DFT results

Calculations on the reaction (O)2Zr(NMe2)2* + H2O → (O)2Zr(NMe2)(OH)* + HNMe2 (co-reactant's ligand exchange; following O-H* + Zr(NMe2)4 → O-Zr(NMe2)3* + HNMe2 and then O-H* + O-Zr(NMe2)3* → (O)2Zr(NMe2)2* + HNMe2; the grafted Zr is bonded to two O and one OH of the surface) on OH-covered a-SiO₂ with 4.1 OH sites per nm² (cell area 1.45 nm²) with HSE06-D3(BJ)//r2SCAN+rVV10 (remark: one patch of a glass that a learned potential made) yield a lowest unoccupied level of the slab (after the step, with any gaseous product gone, relative to vacuum) of -1.18 eV.
With LAK on r2SCAN geometries, we obtain for a Ga atom (bonded to 4 O; 3.65 Å from the defect) at an O vacancy holding one H (charge +1; as H on metal; the missing O was bonded to 1 Ga and 2 Zn; nearest metals Ga at 1.8 Å, Zn at 1.9 Å, Zn at 2.6 Å, Zn at 3.4 Å and Ga at 3.4 Å) in amorphous ternary oxide containing gallium and zinc in a mole ratio of 1 to 2 (remark: such values missed their lab check; a learned potential made the glass) a quadrupole coupling C_Q of ⁷¹Ga of 19.5 MHz.
With DFT (r2SCAN), we obtain for an O atom (bonded to 4 Zn; 3.45 Å from the defect) at an O vacancy (charge +2; the missing O was bonded to 1 Ga and 2 Zn; nearest metals Zn at 2.0 Å, Zn at 2.7 Å, Ga at 2.7 Å, Zn at 2.8 Å and Zn at 3.0 Å) in amorphous ternary oxide containing gallium and zinc in a mole ratio of 1 to 5 (remark: not checked against measurements; a learned potential made the glass; includes a lasting rearrangement of the glass; without the cell's charged background, about 0.2 eV higher per unit of positive charge; with the core hole its sign may differ) an initial-state O 1s binding-energy shift (relative to its element's mean in the defect-free film) of 0.04 eV and an initial-state O 1s binding-energy shift (relative to the same atom without the defect) of 0.06 eV.
With DD-PBE0 on HSE06 geometries, we obtain for an Ir-for-Zr substitution in baddeleyite (ZrO₂) (charge +1, spin 1, about C1 symmetry, nucleus: Ir with 6 O at 1.85 to 2.05 Å, part of the defect and with the most spin) (remark: transition-metal guests' couplings missed their lab check; the ground state is unsure; much of the isotropic part may be the PAW potential's error; the PAW potential made test molecules' isotropic parts too large; the orbital term is left out, and may be large; the isotropic part lacks core polarization) an isotropic ¹⁹³Ir hyperfine coupling a of -77.5 MHz.
With r2SCAN+rVV10, we obtain for the reaction Ga-O + H2O → Ga-OH + H-O of one molecule with one Ga-O bond in amorphous-phase InGaZnO₄ (at one typical 1.84 Å bond of the attacked GaO4 unit, leaving O shared by 2 Ga and 1 Zn, its other bonds at 115° and 122° to this one) (remark: a learned potential made the glass; other bonds change too; the attacked bond doesn't fully break) a zero-point correction to the reaction energy (from the free gas and the empty glass) of 0.13 eV.
Calculations on an O atom (bonded to 2 Al at 1.77 to 1.90 Å and 1 Ga at 1.86 Å; 0.4 Å into the amorphous Al2O3 from the interface) in a stack of amorphous Al2O3 on amorphous InGaZn4O7 with PBEsol ΔSCF on HSE06 geometries (remark: atoms' shifts narrowly missed their lab check; one small model of the interface) yield a core-level O 1s binding-energy shift (relative to the mean line inside the amorphous Al2O3) of 0.63 eV, an initial-state part of the O 1s shift (relative to the mean line inside the amorphous Al2O3) of 0.99 eV and a final-state (screening) part of the O 1s shift (relative to the mean line inside the amorphous Al2O3) of -0.36 eV.
With HISS, we obtain for a C-for-O substitution in A-La₂O₃ (μ_tot(q = 0) = 2 μB, μ_tot(q = -1) = 1 μB) (remark: the carrier changes its orbital on the way; such barriers missed their lab check, and real ones can be far lower) a classical capture barrier from the configuration-coordinate curves (electron capture at charge 0) of 0.63 eV and a Marcus capture barrier (electron capture at charge 0) of 0.64 eV.
With HSE06 on r2SCAN geometries, we obtain for a Zn atom (bonded to 4 O; to 5 O without the defect; 3.05 Å from the defect) at an O vacancy (charge +2; the missing O was bonded to 1 In, 2 Ga and 1 Zn; nearest metals Ga at 2.1 Å, Ga at 2.3 Å, In at 2.7 Å, Ga at 3.0 Å and Zn at 3.0 Å) in a-InGaZnO (In:Ga:Zn = 2:1:1) (remark: such values missed their lab check; a learned potential made the glass; includes a lasting rearrangement of the glass) a quadrupole coupling C_Q of ⁶⁷Zn of 29.0 MHz.